Computed values

When Ba4CaLaFe6O16 (P4/mmm, No. 123) is calculated with r2SCAN+U, the heat of formation is -2.43 eV per atom.
We ran r2SCAN meta-GGA on Ag8Ru8O27 (P1, No. 1) and found that its V/N is 11.8 Å³/atom.
We ran r2SCAN meta-GGA on the Co3Ge2(02-21) surface (R-3m, No. 166) and found that its surface energy is 1.49 J/m2.
When MnFe4PSe4 (P2/c) is calculated with r2SCAN meta-GGA, the V/N is 22.1 Å³/atom.